DFT results

rMS-RPBEl predicts that Ge₂Mg₃(1 0 0) surface in P4₃2₁2 (8.0 Å thin film) has a density of states N(E) averaged over approximately EF ± 0.2 eV of 0.187 states/eV per atom.
DFT (r2SCAN) predicts that Ga₂InSn(1 0 0) surface in P4/nmm (7.4 Å thin film) (remark: doubtful) has a density of states N(E) averaged over approximately EF ± 0.2 eV of 0.341 states/eV per atom.
HSEsol gives a (100)-oriented slab of AsCoHfZr (around 10 Å in thickness, indices relative to the ordered structure's axes) a density of states N(E) averaged over approximately EF ± 0.2 eV of 0.520 states/eV per atom.
DFT (LDA) gives the (111) surface of In3Sn in Pm-3m (10.8 Å film) (remark: doubtful) a density of states N(E) averaged over approximately EF ± 0.2 eV of 0.553 states/eV per atom.